Computed values

Si, (S(Si)–Au(Si)) defect complex, net spin moment: 1 μB for charge 0, 0 μB for charge -1 / DFT-HSE06 / acceptor ionization energy (0/−): 0.98 eV / trap depth Ec − Et (0/−): 0.16 eV
InP, (P(In)–P(In)) defect complex, charge-state-specific ground-state geometry / DFT-HSE06 / trap level Et − Ev (0/2−): 1.29 eV / pressure coefficient of the (0/-2) transition level relative to the valence band maximum: 43 meV/GPa / pressure coefficient of EC − ε(0/-2): 45 meV/GPa
bixbyite Dy2O3, Pd(i) center / DFT-HSE06 (remark: a lower state may be missing; less sure for a partly filled d or f shell; the host's gap may be too narrow; this method missed its lab check) / trap level Et − Ev (+/0): 2.95 eV / donor ionization energy (+/0): 2.51 eV / trap level Et − Ev (0/2−): 4.73 eV / trap depth Ec − Et (0/2−): 0.73 eV
BiSbTe3 (space group No. 10), Ni(Bi) center, alloy with an ordered atomic arrangement / r2SCAN+rVV10 with HSE06 band edges (remark: an unsure finite-size correction; spin-orbit coupling matters here, and is left out; less sure for a partly filled d or f shell; a charge may not be stable; this method missed its lab check) / trap level Et − Ev (−/3−): 0.60 eV / trap depth Ec − Et (−/3−): 0.01 eV
tetragonal SrTiO3, Mn(Ti) center, net spin moment: 4 μB for charge -1, 5 μB for charge -2 / DFT-r2SCAN (remark: one charge would lose its carrier to a band; depends on the cell's size; may include a distortion of the host itself; this method missed its lab check) / trap level Et − Ev (−/2−): 2.37 eV / trap depth Ec − Et (−/2−): -0.07 eV
zinc-blende ZnS (space group F-43m), Na on Zn's site / DFT-HSE06 (remark: may be too deep; may be too shallow; the host's gap may be too narrow; not checked against measurements) / acceptor ionization energy (0/−): 0.36 eV / trap depth Ec − Et (0/−): 3.02 eV [expt.: ZnS (phase not stated): defect level above the valence band 190 meV (for Na, acceptor)]
ordered Hf0.5Zr0.5O2 (space group No. 7), Au(Hf) center, net spin moment: 1 μB for charge -2, 0 μB for charge -3 / DD-r2SCAN (remark: it has rearranged away from the named sites) / trap level Et − Ev (2−/3−): 3.74 eV / trap depth Ec − Et (2−/3−): 2.59 eV
CuAu-I ordered In0.5Ga0.5As, Ag(Ga) center, net spin moment: 0 μB for charge 0, 1 μB for charge -1 / HISS (remark: the spin is unsure; this method missed its lab check) / acceptor ionization energy (0/−): 0.19 eV / trap depth Ec − Et (0/−): 0.76 eV
beta-Si3N4, (H(i)–V(N)) defect complex, 3-coordinate N site, mean N–Si bond length 1.74 Å, spin-only moments 1 μB (charge -1) and 0 μB (charge -2), charge -1 in a higher-lying local minimum / DFT-r2SCAN (remark: one charge is never the lowest (negative U); this method missed its lab check) / trap level Et − Ev (−/2−): 2.77 eV / trap depth Ec − Et (−/2−): 2.22 eV
cubic diamond (C), (V(C)–S(C)) defect complex, net spin moment: 0 μB for charge 0, 1 μB for charge -1 / DFT-r2SCAN (remark: this method missed its lab check) / acceptor ionization energy (0/−): 3.03 eV / trap depth Ec − Et (0/−): 1.33 eV
4H-SiC (space group No. 186), (Mg(Si)–Mg(Si)) defect complex, charge-state-specific ground-state geometry / DFT-HSE06 (remark: the spin is unsure; not checked against measurements) / trap level Et − Ev (+/0): 0.35 eV / pressure coefficient of the (+1/0) transition level relative to the valence band maximum: 0 meV/GPa / pressure coefficient of EC − ε(+1/0): 3 meV/GPa
luzonite-type Ga0.75Al0.25As, Bi(Ga) center, alloy with an ordered atomic arrangement / r2SCAN with HSE06 band edges (remark: spin-orbit coupling matters here, and is left out) / trap level Et − Ev (+/0): 0.79 eV / donor ionization energy (+/0): 0.88 eV
rutile SnO2 (space group P42/mnm), Ir on Sn's site, net spin 1 μB at charge +2 and 2 μB at charge +1 / DFT-HSE06 / trap level Et − Ev (2+/+): 0.29 eV / trap depth Ec − Et (2+/+): 2.57 eV
rhombohedral perovskite LaAlO3, V(O) center, net spin moment: 0 μB for charge +2, 1 μB for charge +1 / DFT-HSE06 / trap level Et − Ev (2+/+): 3.53 eV / trap depth Ec − Et (2+/+): 1.93 eV
GaAl3P4 (space group P-43m), Be on Al's site, an ordered alloy / r2SCAN with HSE06 band edges + a hydrogenic model with r2SCAN's band mass (remark: this method missed its lab check) / acceptor ionization energy (0/−): 0.12 eV / trap depth Ec − Et (0/−): 2.19 eV
added Ge atom in a-Ta3N5, most stable site in each amorphous cell, cell-averaged / HSE06 on r2SCAN geometries (remark: not checked against measurements; a learned potential made the glass; charge or spin leaves the guest in some cells; a charge between them is left out, as it didn't stay on the guest) / trap level Et − Ev (4+/2+): 1.66 eV